Fe2Zn3SiS8 (Aem2), transition: Curie by r2SCAN fit to orders → mean-field Curie temperature from energy mapping 1514 K, Weiss temperature θ from a fit to spin-configuration energies -2524 K, spin-wave bandwidth from exchange constants fitted to magnetic orderings 202 meV
Fe2GaVO6 (R3), transition: Curie by r2SCAN+U fit to orders → mean-field Curie temperature from energy mapping 506 K, Weiss temperature θ from a fit to spin-configuration energies -313 K, spin-wave bandwidth from exchange constants fitted to magnetic orderings 187 meV, spin-wave stiffness D from energy mapping 125 meV Å²